Computed values

formula; space group; method; calculated energy gap [eV]; experiment
triclinic GdIn10GaGe6Te36; P1; hybrid DFT (HSE06); 1.2; -
triclinic Sr16Ag2Zr3Ti11O48; P1; r2SCANh; 1.6; -
monoclinic La5LuYSc3Al5SiO23N; C2; hybrid DFT (HSE06); 3.5; -
tetragonal Ca3Ga2N4; I41/acd; hybrid DFT (HSE06); 2.8; -
trigonal NaCuMgTe2; P3m1; HSEsol; 1.9; -
tetragonal Al3SbP2; P-421m; hybrid DFT (HSE06); 1.4; -
monoclinic KLaHf2Te2O12; Pc; DFT (r2SCAN); 3.7; -
Cs4CaH4S; I4/m; G0W0 with spin-orbit coupling; 4.8; -
rhombohedral BaSn2P2; R-3m; r2SCAN+rVV10; 0.0; -
tetragonal Sr4AcAsSe4; I4/m; hybrid DFT (HSE06); 1.5; -
YPdSb; Pnma; hybrid DFT (HSE06); 0.0; -
tetragonal BaLaAlTiO6; P4mm; hybrid DFT (HSE06); 3.2; -
nepheline (NaAlSiO4); P63; DFT (r2SCAN); 5.2; -
Ga7As3O18; P21/c; G0W0 with spin-orbit coupling; 4.5; -
monoclinic CdAl16Sn7O32; Pm; r2SCANh; 3.6; -
YCuMg3S5; Pnnm; DFT (r2SCAN); 1.8; -
rhombohedral Cu3AuGaAl3O8; R-3m; DD-r2SCANH with spin-orbit coupling; 3.2; -
tetragonal Fe9Ga; P4/m; DFT (r2SCAN); 0.0; -
Sr2SnGeO6; I4/m; hybrid DFT (HSE06); 3.0; -
LiScZr15O31; P1; hybrid DFT (HSE06); 2.2; -
Ga7NbO12; P-1; hybrid DFT (HSE06); 0.7; -
VO2F; Pcca; hybrid DFT (HSE06); 2.7; -
tetragonal Bi2Sn2O7; P41212; hybrid DFT (HSE06); 3.8; Bi2Sn2O7 (phase not stated): optical gap = 2.75 eV (Tauc plot, hydrothermal powder, UV-vis diffuse reflectance)
MgAl2O4; Cm; hybrid DFT (HSE06); 7.0; -